Simulation summary

## hexagonal Sc2SnN [No. 194]
r²SCAN results
compression modulus: 118 GPa

## Mg2CoV2O8 [Cmce]
r²SCAN+U results
compression modulus: 124 GPa

## tetragonal Tl2CdSiTe4 [No. 121], temperature: 300, doping: 20
r²SCAN results
complexity factor Nv*K* at an electron doping level of 10²⁰ cm⁻³ and T = 300 K: 1.4
ratio of the maximum n-type power factor along the best axis to the worst-axis power factor at the same carrier concentration and 300 K: 1.7
Fermi surface complexity factor at 300 K for a hole concentration of 10²⁰ cm⁻³: 1.2
p-type power factor anisotropy at 300 K (best-axis peak over worst-axis value at the same doping): 3.5

## tetragonal BaNd2ZnO5 [No. 140]
r²SCAN results
hole polaron level above the VBM: 1.32 eV
energy gain upon hole self-trapping: 0.392 eV

## orthorhombic Ca2BiMnO6 [No. 36]
r²SCAN results
O vacancy formation energy E_vac at the surface: 2.91 eV

## tetragonal Fe4Co(110) surface [No. 139]
r²SCAN results
specific surface energy: 2.64 J/m²

## La3YO6 [R-3]
TASK results
theoretical direct–fundamental bandgap difference (TASK): 0.02 eV

## Hf3Ru4In [R-3m], (0001) surface
the study of adsorption in HSE06+D4 (starting from r²SCAN's structures) results
adsorption energy E_ads of CO calculated using HSE06 with the D4 dispersion correction: -2.58 eV

## monoclinic Na2Ti3O7 (disodium trititanate) [No. 11]
r²SCAN results
electronic contribution to the dielectric constant from r2SCAN: 4.18

## monoclinic aluminum orthoniobate(010) surface
r²SCAN results
specific surface energy: 1.05 J/m²

## hexagonal La2Ni3Ge [No. 187]
r²SCAN results
formation enthalpy: -0.50 eV atom⁻¹

## tetragonal La2O2Te (lanthanum oxytelluride) [No. 139]
r²SCAN+D4 results
modulus of elasticity in shear: 37 GPa
Young's modulus (Y): 96 GPa

## Ruddlesden-Popper Sr2TiO4 [I4/mmm]
r²SCAN+U results
elongation of the crystal's equilibrium form: 1
particle flatness (Wulff model): 1.26
proportion of the equilibrium particle surface occupied by the dominant facet type: 38 %
mean specific surface energy of the Wulff polyhedron: 0.97 J/m²
5 nm particle formation energy: -3.258 eV atom⁻¹
sphericity of the Wulff shape: 0.88

## Y3Co3Cu [Cmcm]
r²SCAN results
site magnetic moment (max.): 1.47 μ_B
magnetic polarization J: 0.00 T
spin polarization ratio at the Fermi energy (absolute value): 0.00 %
min(E_non-FM) − EFM: -45 meV per magnetic atom

## orthorhombic Ru2SiB2 [No. 65]
r²SCAN results
total magnetic moment per atom: 0.00 μ_B/atom

## tetragonal LiBaN [No. 131]
r²SCAN results
total magnetic moment per atom: 0.00 μ_B/atom

## monoclinic CaGa2S4 (calcium gallium sulfide) [No. 14], Zn atom occupying a Ga lattice site
the study of a defect (r²SCAN, along one configuration coordinate) results
defect Huang-Rhys factor S: 24.6
room-temperature linewidth of the acceptor emission band: 0.472 eV

## Fe3Co3Si2 [Pmmm]
r²SCAN results
compression modulus: 226 GPa

## hexagonal GdHfB4 [No. 191]
r²SCAN results
ρ_calc: 9.48 g/cm^3
formation energy ΔEcp relative to the most competing phases: 10 meV atom⁻¹
E_coh per atom: 6.67 eV atom⁻¹
density of states at the Fermi level: 0.19 per eV per atom

## tetragonal LaPt3As [No. 129]
r²SCAN results
atomic volume: 19.3 Å³ per atom

## tetragonal Ag8Cd15Al8SnS32 [No. 82]
HSEsol results
theoretical band gap with SOC: 1.46 eV
ρ_calc: 4.44 g/cm^3
formation energy ΔEcp relative to the most competing phases: 19 meV atom⁻¹

## cubic YCu3O4(110) surface [No. 223]
r²SCAN results
H2O adsorption energy (r2SCAN): -0.83 eV
NH3 adsorption energy (r2SCAN): -1.31 eV
H2O adsorption energy minus NH3 adsorption energy with the r2SCAN meta-GGA functional: 0.486 eV

## La3N2 [C2/m]
r²SCAN+rVV10 results
remark: the magnetic order is undecided
site magnetic moment (max.): 0.08 μ_B
magnetic polarization J: 0.14 T
spin polarization ratio at the Fermi energy (absolute value): 4 %

## orthorhombic Ru5Si3(001) surface [No. 55]
GGA-PBEsol results
specific surface energy: 2.44 J/m²